Computed values

second intermediate in the aqueous cleavage of the Ge-Ge bond of GeH(GeH3)F-GeH3 (a cluster model of germanium) by F⁻, 3 further explicit waters, etchant at 1 mol/L, associative path; at this point: with the bond broken and a new group on the center by ωB97M-V/SMD//B3LYP-D4 (remark: a structure keeps a stray imaginary mode) -> IAO atomic charge at the Ge centre 1.11 e, partial charge on the leaving germanium from intrinsic atomic orbital analysis -0.39 e, Ge–O Wiberg index for the newly created bond 0.30
intermediate IM2 in the Ge-Sn bond-breaking reaction of OH⁻(aq) with the GeSn model cluster GeF₃-SnH₃, 3 further explicit waters, etchant at 1 mol/L, associative path; at this point: with the bond broken and a new group on the center by ωB97M-V/SMD//B3LYP-D4 -> IAO atomic charge at the Ge centre 1.89 e, partial charge on the leaving tin from intrinsic atomic orbital analysis -0.15 e
third transition state in the aqueous cleavage of the Ge-Si bond of GeH(OH)2-SiH3 (a cluster model of SiGe) by F⁻, 3 further explicit waters, etchant at 1 mol/L, associative path; at this point: H transfer by ωB97M-V/SMD//B3LYP-D4 -> IAO atomic charge at the Ge centre 1.51 e, partial charge on the leaving silicon from intrinsic atomic orbital analysis -0.04 e
intermediate that forms when the F⁻ ion cleaves the Ge–Si bond of an aqueous Ge(SiH₃)(OH)₂-SiH₃ cluster representing SiGe, 6 further explicit waters, etchant at 1 mol/L, direct path with no adduct; at this point: with the bond broken and a new group on the center by ωB97M-V/SMD//B3LYP-D4 -> IAO atomic charge at the Ge centre 1.35 e, partial charge on the leaving silicon from intrinsic atomic orbital analysis -0.26 e, Ge–F Wiberg index for the newly created bond 0.59
second transition state in the aqueous cleavage of the Ge-Ge bond of Ge(GeH3)(OH)2-GeH3 (a cluster model of germanium) by water (helped by HF), 3 further explicit waters, etchant at 1 mol/L, direct path with no adduct; at this point: 2 H transfers by ωB97M-V/SMD//B3LYP-D4 -> IAO atomic charge at the Ge centre 1.33 e, partial charge on the leaving germanium from intrinsic atomic orbital analysis -0.33 e
intermediate in the aqueous cleavage of the Ge-Si bond of GeH2(SiH3)-SiH3 (a cluster model of SiGe) by HO2⁻ (keeping its O-O bond), 3 further explicit waters, etchant at 1 mol/L, direct path with no adduct; at this point: with the bond broken and a new group on the center by ωB97M-V/SMD//B3LYP-D4 -> IAO atomic charge at the Ge centre 0.65 e, partial charge on the leaving silicon from intrinsic atomic orbital analysis -0.23 e, Ge–O Wiberg index for the newly created bond 0.66
third transition state in the aqueous cleavage of the Ge-Ge bond of Ge(GeH3)(OH)2-GeH3 (a cluster model of germanium) by NH2O⁻, 3 further explicit waters, etchant at 1 mol/L, associative path; at this point: H transfer by ωB97M-V/SMD//B3LYP-D4 -> IAO atomic charge at the Ge centre 1.31 e, partial charge on the leaving germanium from intrinsic atomic orbital analysis -0.07 e
intermediate in the aqueous oxidation of the Ge-Ge bond of Ge(GeH3)3-GeH3 (a cluster model of germanium) by HO2⁻, 3 further explicit waters, etchant at 1 mol/L, multistep oxidation; at this point: with the bond broken and nothing in its place by ωB97M-V/SMD//B3LYP-D4 -> IAO atomic charge at the Ge centre -0.42 e, partial charge on the leaving germanium from intrinsic atomic orbital analysis 0.80 e
second transition state in the aqueous cleavage of the Ge-Ge bond of GeH2(GeH3)-GeH3 (a cluster model of germanium) by HO2⁻ (keeping its O-O bond), 3 further explicit waters, etchant at 1 mol/L, direct path with no adduct; at this point: H transfer by ωB97M-V/SMD//B3LYP-D4 -> IAO atomic charge at the Ge centre 0.69 e, partial charge on the leaving germanium from intrinsic atomic orbital analysis -0.06 e
third transition state in the aqueous oxidation of the Ge-Si bond of Ge(SiH3)(OH)2-SiH3 (a cluster model of SiGe) by H2O2 with F⁻, 3 further explicit waters, etchant at 1 mol/L, its parts already together, multistep oxidation; at this point: Si-F breaks by ωB97M-V/SMD//B3LYP-D4 -> IAO atomic charge at the Ge centre 0.39 e, partial charge on the leaving silicon from intrinsic atomic orbital analysis 0.99 e
second intermediate in the aqueous oxidation of the Ge-Si bond of Ge(SiH3)(OH)2-SiH3 (a cluster model of SiGe) by H2O2, 1 further explicit water, etchant at 1 mol/L, multistep oxidation; at this point: with the bond broken and nothing in its place by ωB97M-V/SMD//B3LYP-D4 -> IAO atomic charge at the Ge centre 0.42 e, partial charge on the leaving silicon from intrinsic atomic orbital analysis 1.01 e
the third transition state in the aqueous cleavage of the Ge-Ge bond of Ge(GeH3)(OH)2-GeH3 (a cluster model of germanium) by HF with HCl, 3 further explicit waters, etchant at 1 mol/L, its parts already together, associative path; at this point: 2 H transfers by ωB97M-V/SMD//B3LYP-D4 -> IAO atomic charge at the Ge centre 1.39 e, partial charge on the leaving germanium from intrinsic atomic orbital analysis -0.27 e